Computed values

Q: What does ωB97X-D3(BJ) give for gaseous NHCl2 (name: dichloroamine)?
A: The charge on the N atom from Hirshfeld population analysis (HPA) is -0.13 e, the charge on the H atom from Hirshfeld population analysis (HPA) is 0.14 e and the charge on each chlorine atom by Hirshfeld partitioning is -0.01 e.

Q: What does rev-vdW-DF2 give for the reaction Al(N(CH3)2)2(Cp)* → Al(N(CH3)2)(Cp)* + N(CH3)2* on Al-terminated Al3Ta(110) (remark: this method puts whole depositions too far uphill)?
A: The reaction energy for separately adsorbed reactants and products is -0.04 eV.

Task: estimate the binary-encounter-Bethe (BEB) theory on Hartree-Fock orbitals with an ωB97M-V threshold result for gaseous TaI4 (name: tantalum tetraiodide) (remark: not checked against measurements; its ionization threshold is unsure; Hartree-Fock's electronic state may differ from DFT's).
Answer: total ionisation cross section σ_ion for 8 eV electrons 0.176 Å², total ionisation cross section σ_ion for 10 eV electrons 0.503 Å², total ionisation cross section σ_ion for 12 eV electrons 2.11 Å², total ionisation cross section σ_ion for 15 eV electrons 6.95 Å², total ionisation cross section σ_ion for 20 eV electrons 13.5 Å² and total ionisation cross section σ_ion for 30 eV electrons 20.4 Å²

Task: estimate the HSE06 result for a substitutional silver impurity at the silicon site (Ag_Si) in α-quartz silica (charge -2, spin 1/2, about C2 symmetry, nucleus: O with 1 Si at 1.55 Å and 1 Ag at 2.19 Å, 2.19 Å from the atom with the most spin, mean of 2 alike).
Answer: Fermi contact hyperfine coupling a_iso of ¹⁷O -40.0 MHz, ¹⁷O anisotropic HFCC A_aniso (A∥ = A_iso + 2A_aniso) -13.0 MHz, ¹⁷O NQCC -3.11 MHz, electric field gradient asymmetry parameter 0.81, net spin within the atom's Voronoi cell 0.075 electrons and atomic s spin population ρs (PAW sphere) 0.005 electrons

Task: estimate the rev-vdW-DF2 result for adsorbed HBr on bare Co(0001) (coverage 1.19 × 10¹⁴ cm⁻², molecular state) (remark: the same calculation in r2SCAN+rVV10 missed its lab check; at best metastable, as a reacted form is lower in r2SCAN+rVV10).
Answer: adsorption energy E_ads (negative = exothermic) -0.31 eV

Task: estimate the r2SCAN result for a Zn atom (bonded to 4 O; 3.35 Å from the defect) at interstitial H (charge -1; as H on metal; nearest metals Zn at 1.6 Å, Zn at 1.7 Å, In at 2.9 Å, In at 3.1 Å and Zn at 3.3 Å) in amorphous In-Ga-Zn oxide (In:Ga:Zn = 2:1:3) (remark: not checked against measurements; a learned potential made the glass; usually not the lowest form at this charge; without the cell's charged background, about 0.2 eV higher per unit of positive charge; with the core hole its sign may differ).
Answer: Zn 1s BE shift (initial state only) vs. mean Zn BE of the defect-free film -0.16 eV and defect-induced initial-state shift in the Zn 1s binding energy of the same atom 0.05 eV

Q: What does HSE06 give for the oxygen-oxygen pair (O_i–O_i) in bixbyite indium oxide (Ia-3) (most favourable atomic arrangement for each defect charge) (remark: not checked against measurements)?
A: The change in defect formation energy at -1.5% volumetric strain under hydrostatic deformation, charge state -2, Fermi level at the VBM is 298 meV, the change in defect formation energy at +1.5% volumetric strain under hydrostatic deformation, charge state -2, Fermi level at the VBM is -292 meV, the formation energy shift for q = -2 at EF = EV under -2% in-plane biaxial strain on (001), energetically preferred orientation is 318 meV, the formation energy shift for q = -2 at EF = EV under +2% in-plane biaxial strain on (001), energetically preferred orientation is -465 meV, the change in defect formation energy at -1% strain under uniaxial stress along [110] for charge state -2, most favorable orientation, Fermi level at the VBM is 26 meV and the change in defect formation energy at +1% strain under uniaxial stress along [110] for charge state -2, most favorable orientation, Fermi level at the VBM is -92 meV.

Q: What does r²SCAN + transition-state theory with r²SCAN vibrations give for purple plague (AuAl2) (Fm-3m) (at stoichiometry) (remark: this method missed its lab check on diffusion in compounds; a lower path may exist)?
A: The Ea(Df.u., 300 °C) for net transport of whole formula units, non-tracer is 2.88 eV, the common logarithm of the net-transport formula-unit diffusivity (not a tracer diffusivity) in cm²/s at 100 °C is -39.8, the common logarithm of the net-transport formula-unit diffusivity (not a tracer diffusivity) in cm²/s at 300 °C is -26.2, the common logarithm of the net-transport formula-unit diffusivity (not a tracer diffusivity) in cm²/s at 400 °C is -22.4, the pre-exponential term in the Arrhenius fit of the net-transport diffusivity of entire formula units (not a tracer diffusivity) is 0.1 cm²/s and the formula-unit diffusion activation volume for net mass transport, not tracer diffusion is 0.00 atomic volumes.

Q: What does a mean-field microkinetic model on rev-vdW-DF2 (worse than guessing on published processes) give for thermal ALD of molybdenum films on Mo(110) from Mo(CH2CHCHCH2)3, with CH3CH(CH3)OH as the second reactant (doses: 10 Pa for 2 s then 100 Pa for 10 s, with 5 s purges) (remark: this model missed its lab check; the precursor already loosens a ligand as it lands; the model has no sink for the precursor's carbon, so any that stays limits growth; no growth of Mo, with solid MoC favoured; that may be false, as this functional puts deposition too far uphill)?
A: The net Mo atom uptake per ALD cycle at 200 °C is 0.00 atoms/nm².

Q: What does r2SCAN give for the hydrogen-vacancy pair (H_i–Va_Ti) in anatase (titanium dioxide) (charge -3, C1 symmetry, atom: the defect's H, with 1 O as neighbours)?
A: The H...O separation to the closest acceptor toward which the O-H bond is directed is 1.73 Å, the O···O distance to the nearest acceptor that the O–H bond points toward is 2.69 Å and the donor–hydrogen–acceptor angle for O–H and the nearest acceptor it faces (O) is 163 °.

Task: estimate the optB88-vdW//r²SCAN+rVV10 result for the reaction O-H* + Hf(NMe2)4 → O-Hf(NMe2)3* + HNMe2 (Hf(NMe2)4 = tetrakis(dimethylamido)hafnium) on amorphous InGaZnO4 with 6.9 OH/nm² (1.16 nm² periodic slab model) (remark: r2SCAN+rVV10 missed its lab check on barriers; a lower path may exist; a lower, reacted state exists; one patch of a glass that a learned potential made; the slab has a lower form).
Answer: activation barrier from the adsorbed state 0.83 eV

Task: estimate the binary-encounter-Bethe (BEB) theory on Hartree-Fock orbitals with an ωB97M-V threshold result for gaseous n-C3F7OCF=CF2 (name: perfluoro(propyl vinyl ether)) (remark: not checked against measurements).
Answer: electron energy at the peak of the ionisation cross section 124 eV

Q: What does harmonic transition-state theory on r²SCAN+rVV10//rev-vdW-DF2 give for the reaction Ru(EtCp)2* → Ru(cyclo[C(CHCH3)CHCHCHCH])(EtCp)* + H* on Ru(0001) precovered with 5.0 H per nm² (periodic surface cell of 1.59 square nanometres) (remark: the same calculation in rev-vdW-DF2 missed its lab check on clean surfaces' barriers; the search may have missed a lower arrangement of the layer; any barrier to entering the layer is left out; may be too fast, as any rise to the separated fragments isn't counted)?
A: The base-10 logarithm of the reaction probability per incident gas molecule at 300 °C, if not blocked by the layer is 0.0.

Q: What does HSE06 on r²SCAN geometries give for an O atom (bonded to 2 In and 1 Ga at 1.81 to 2.14 Å) in amorphous In-Ga-Zn oxide (In:Ga:Zn = 3:1:1) (defect-free, quenched sample 2) (remark: such values missed their lab check; a learned potential made the glass)?
A: The ¹⁷O quadrupole coupling constant (C_Q) is 3.55 MHz.

Task: estimate the r²SCAN ΔSCF on r²SCAN+rVV10 geometries result for a C atom (in C6H6N; bonded to H and 2 C, and to Cu of the surface) of the adsorbed product of the step aniline → NHPh* + H* (aniline dissociates at a bond to H) on bare Cu(111) (coverage 1.14 per nm²) (remark: its lab check passed, but had no case like this; the product may have lower forms).
Answer: C 1s BE (vs. EF, one-point calibration to experiment) 284.27 eV

Task: estimate the r²SCAN+rVV10//rev-vdW-DF2 result for the reaction Ta(Cp)* → Ta(cyclo[CCHCHCHCH])* + H* on Si-terminated TaSi2(10-12) (remark: this method puts whole depositions too far uphill).
Answer: reaction energy for separately adsorbed reactants and products 0.19 eV

Q: What does r2SCAN give for C on Si's site next to interstitial C in 4H-SiC (P63mc) (4H polytype, charge +1, Cs symmetry, local vibrational mode: the 2nd highest of 7)?
A: The change in harmonic wavenumber when both of the defect's carbon-12 atoms are replaced by carbon-13 is -23.8 cm⁻¹.

Q: What does PBEsol on HSE06 geometries give for an O vacancy (charge 0; 2.7 Å into the amorphous SiO2 from the interface; nearest its centre are Si at 1.4 Å, Si at 1.5 Å and O at 2.4 Å) in a stack of SiO2/Si3N4 stack (remark: atoms' shifts narrowly missed their lab check; one small model of the interface)?
A: The mean defect-induced chemical shift of the oxygen 1s binding energy (initial state, 2 atoms at 3.8 Å from the defect centre) is 0.03 eV, the defect-induced initial-state Si 2p core-level shift for one atom 3.9 Å from the defect center is 0.08 eV and the defect-induced initial-state O 1s core-level shift for one atom 3.9 Å from the defect center is 0.05 eV.

Q: What does r²SCAN+rVV10//rev-vdW-DF2 give for the surface reaction TaCl4(a) → TaCl3(a) + Cl(a) on the N termination of ε-TaN(10-11) (remark: this method puts whole depositions too far uphill)?
A: The reaction energy for separately adsorbed reactants and products is -0.73 eV.

Q: What does r2SCAN give for interstitial H at the coincidence interface of RuAl(110) with Ti(0001) (one solute atom per 1.26 nm², matched at 10:18 surface cells, rotated by 5.3°, Ti strained by -2.2% and -4.2%) (remark: not checked against measurements; an idealized interface, with no sites tried inside the Ti; the conductor would break within itself first)?
A: The free-surface segregation energy from an interstitial site in bulk RuAl (negative if bound) (solute on the Ti fracture surface) is -1.55 eV.

Task: estimate the r2SCAN result for La–Ce co-doped polar o-phase ZrO2 (Pca2_1) with La on 6.25% and Ce on 3.12% of cation sites, compensated by vacancies on 1.56% of O sites (unstressed, one Zr29La2CeO63 SQS, uniform polarization inversion, SA-type oxygen displacement across the cation planes, Pbcm structure on the path) (remark: the same calculation in r2SCAN+rVV10 missed its lab check; real films switch at far lower fields).
Answer: theoretical intrinsic coercivity from the steepest slope of the polarization-reversal path, forward 14.2 MV/cm and intrinsic coercive field for backward switching, from the steepest slope of the energy path 14.3 MV/cm

Q: What does ωB97M-V//ωB97X-D3(BJ) give for the gas-phase dissociation Si(nBu)F2⁺ → Si(nBu)F⁺ + F (remark: not checked against measurements)?
A: The fragmentation energy at 0 K is 6.25 eV.

Q: What does scalar-relativistic r²SCAN give for an isolated neutral F–Tl atom pair (lowest-energy electronic state found)?
A: The energy of the next electron configuration found above the lowest at 0.25 Å separation is 0.64 eV, the energy of the next electron configuration found above the lowest at 0.3 Å separation is 0.76 eV, the energy of the next electron configuration found above the lowest at 0.35 Å separation is 0.59 eV, the energy of the next electron configuration found above the lowest at 0.4 Å separation is 0.74 eV, the energy of the next electron configuration found above the lowest at 0.6 Å separation is 0.85 eV and the energy of the next electron configuration found above the lowest at 1 Å separation is 0.40 eV.

Q: What does scalar-relativistic PBE0 give for an isolated neutral Zr–Ba atom pair (lowest-lying state found, classical elastic scattering, repulsive part of the interaction, vs. relative kinetic energy) (remark: not checked against measurements)?
A: The momentum-transfer cross section at 100 eV is 5.76 Å², the momentum-transfer cross section at 300 eV is 3.61 Å², the momentum-transfer cross section at 1000 eV is 1.94 Å² and the momentum-transfer cross section at 3000 eV is 1.04 Å².

Q: What does r2SCAN give for wurtzite Al0.83Sc0.17N with Y on 4.17% of the cation sites (stress-free, one quasi-random Al38Sc8Y2N48 cell) (remark: the same calculation in r2SCAN+rVV10 missed its lab check)?
A: The piezoelectric coupling coefficient kt^2 is 11.5 %.

Task: estimate the r²SCAN+rVV10 result for w-Zn0.67Mg0.33O containing uncompensated V_O at 2.08% of the O sites (cell and ions relaxed to zero stress, single Zn32Mg16O47 SQS cell) (remark: this method missed its lab check).
Answer: high-frequency dielectric constant perpendicular to the c axis 3.77 and optical dielectric constant along the c-axis 3.83

Q: What does r²SCAN + SOC + Boltzmann transport give for LuRu (Pm-3m) (remark: the same calculation in r2SCAN missed its lab check)?
A: The electron-phonon resistivity ρe-ph at T = 295 K is 7.59 μΩ·cm, the electron-phonon resistivity ρe-ph at T = 373 K is 9.68 μΩ·cm and the electron-phonon resistivity ρe-ph at T = 673 K is 17.0 μΩ·cm.

Task: estimate the PBEsol result for Cu_6 on single-layer WS2 (prior to any reaction with the substrate) (remark: the same calculation in r2SCAN+rVV10 missed its lab check; the flat form isn't level).
Answer: energy of the heaped or upright form less the flat-lying form -0.28 eV

Task: estimate the r²SCAN + T-matrix result for a substitutional nickel atom (Ni_C) in cubic diamond (carbon) (+1 charge state with 1 unpaired e⁻) (remark: not checked against measurements; leaves out scattering by the defect's spin or reorientation; rough, as its spin state depends on the k-points; rough, as a distortion around the defect is nearly unstable).
Answer: resonance frequency for phonon scattering 2.8 THz

Task: estimate the HISS result for a missing gallium atom with 3 added H near the interface of amorphous Al2O3 on amorphous InGa3Zn2O8 (2.2 angstroms inside the InGa3Zn2O8 (amorphous) from interface 1) (remark: one site in one model; includes a wider rearrangement of the stack; the same calculation in HSE06 missed its lab check).
Answer: trap energy ET − EV for the +3/+2 transition, with respect to the a-InGa3Zn2O8 valence band 1.42 eV and trap energy ET − EV for the +2/0 transition, with respect to the a-InGa3Zn2O8 valence band 1.80 eV

Q: What does rev-vdW-DF2//r²SCAN+rVV10 give for the reaction Si2H6 → SiH2(SiH3)* + H* on amorphous Al2O3 with 7.2 OH/nm² (1.11 nm² periodic slab model) (remark: r2SCAN+rVV10 missed its lab check on barriers; a lower path may exist; includes a surface proton's move; one patch of a glass that a learned potential made; the saddle may be that of another motion; the slab has a lower form)?
A: The activation barrier from the adsorbed state is 1.43 eV.

Task: estimate the rev-vdW-DF2 result for Si2H6 on O-terminated TiN(111), with a full O layer occupying the next N layer's sites (coverage 1.08 × 10¹⁴ cm⁻², molecular state) (remark: not checked against measurements; an idealized termination; at best metastable, as a reacted form is lower in r2SCAN+rVV10).
Answer: adsorption energy E_ads (negative = exothermic) -0.28 eV